## AsGa<sub>6</sub>N<sub>2</sub>P<sub>3</sub> (space group No. 156), shear strain of +4.5% between the [1-100] and [0001] directions
hybrid DFT (HSE06) results
calculated electronic band gap: 0.00 eV

## hafnium zirconium nickel silicide HfZrNi<sub>2</sub>Si<sub>4</sub> (space group No. 99), under 6 GPa pressure
r²SCAN+SOC results
calculated electronic band gap: 0.00 eV

## MnP-type ruthenium monophosphide
SG4 results
calculated electronic band gap: 0.00 eV

## rhombohedral Cu3K2RbSb2 (space group R-3m, No. 166), at the lattice parameters of RbK2Cu3As2
DD-PBE0+SOC results
calculated electronic band gap: 1.59 eV

## CrSi2 (space group Fddd)
PBE0-1/3 results
remark: doubtful: the k-points may have missed a band edge, or a crossing of bands
calculated electronic band gap: 1.80 eV
lab value: CrSi2 (C40, P6222): band gap = 0.35 eV (single crystal)

## C2H3AuClN (space group P21/m), at 0.5 GPa
HSE06+D3 results
calculated electronic band gap: 4.60 eV

## ZnBi2 (space group P-3m1), +5.4% shear strain between [1-100] and [0001]
hybrid DFT (HSE06) results
calculated electronic band gap: 0.00 eV

## SSe<sub>3</sub>Sr<sub>4</sub> (space group No. 65), lattice fixed to that of Ba<sub>4</sub>SSe<sub>3</sub>
DFT (PBEsol) results
calculated electronic band gap: 2.31 eV

## Br<sub>4</sub>ClIZr<sub>2</sub> (space group No. 8)
vdW-DF-cx results
remark: doubtful: the result may owe much to the strain of another method's geometry
calculated electronic band gap: 0.19 eV

## HfTiCo2B6 (space group C2/m), at 10 GPa
HISS results
calculated electronic band gap: 0.00 eV

## intermetallic MnFeCoNi (space group No. 25), lattice fixed to that of MnFePtNi
WC results
calculated electronic band gap: 0.00 eV

## BiSb<sub>3</sub>Y<sub>4</sub> (space group No. 65)
hybrid DFT (HSE06) results
calculated electronic band gap: 0.00 eV